| Formula | Symmetry | Theory | Result |
|---|---|---|---|
| CsMgScS3 | Cmcm | HSE06 | theoretical VBM–CBM gap 3.31 eV |
| ScMg3Pt4 | Pmma | r2SCAN | modulus of rigidity (G) 38 GPa; elastic modulus 104 GPa |